DFT results

compound	space group	system	functional	remark	result
LaPtBr	P-3m1	-	r²SCAN+D3(BJ)	-	mean atomic volume 29.3 Å³/atom
OI2	I41/amd	-	HSE06+D3(BJ)	-	mean atomic volume 27.8 Å³/atom
CdYAsSe	R3m	-	r²SCAN+rVV10	-	directionally averaged hole effective mass (harmonic mean) 1.461 m_0
Zr6Cr3CuIr2	Cmmm	-	PBEsol	-	net spin moment 0.18 μB/atom
WPtGe	P4/nmm	-	PBEsol	-	density of electronic states g(E) within roughly 0.2 eV on either side of the Fermi level 0.646 states/eV per atom; G_VRH 57.31 GPa; E_Hill 154.0 GPa; second-order elastic constant C11 321.5 GPa; second-order elastic constant C12 110.4 GPa; second-order elastic constant C13 109.0 GPa
ZrAuAg2	Pmm2	-	PET-MAD-S 1.6 (machine-learned potential)	doubtful: it relaxed to a cell whose proportions differ from the given one's by over 8%; without LO-TO splitting	top zone-centre optical mode 163 1/cm
WAlS4	Cmmm	+3.6% shear strain between [100] and [001]	PBEsol	without LO-TO splitting	top zone-centre optical mode 446 1/cm
RuWO4	I41md	-	PBEsol	-	G_VRH 103.9 GPa; E_Hill 276.4 GPa; maximum zone-centre phonon frequency ω_max of the modelled cell 874.5 1/cm; ν_H 0.331; longitudinal wave speed c_L in a polycrystal 6.772 km s⁻¹; polycrystalline transverse sound velocity 3.406 km s⁻¹